Simulation summary

rev-vdW-DF2 predicts that monoclinic Mn2Cl2BrI (Cm, #8) (spiral magnetic structure, 120° turn angle) has a calculated VBM–CBM gap of 1.1 eV.
DFT (PBEsol) predicts that monoclinic YTiTa2O8 (P2, #3) has a magnetic moment per atom of 0.1 μB per atom.
hybrid DFT (HSE06) gives a freestanding sheet of WMoS3Se (uniaxial strain εyy = +2%, y in-plane and ⊥ shortest lattice vector) a calculated Eg^dir of 2.048 eV, a total energy per atom referenced to zero strain of 5.008 meV atom⁻¹ and an in-plane uniaxial stress (+ tensile, − compressive) of 2.685 N/m.
SCAN0 predicts that orthorhombic carbon dioxide (CO2) (Cmce, #64) (P = 4 GPa) has a calculated VBM–CBM gap of 9.7 eV.